Computed values

| Compound | Space group | Case | Method | Magnetic moment [μB per atom] |
|---|---|---|---|---|
| BaZrCo2Zn8 intermetallic | No. 187 | spins ferromagnetic | PBE | 0.16 |
| MnHgSe2 (manganese mercury selenide) | No. 8 | +3% uniaxial strain along [001] | r2SCAN+rVV10 | 0.00 |
| RbCuAlN2 (rubidium copper aluminum nitride) | No. 115 | +0.5% biaxial strain in the (001) plane | LDA | 0.16 |
| BaMnSb2 (barium manganese antimonide) | No. 139 | at 0.5 GPa | PBE+U | 0.00 |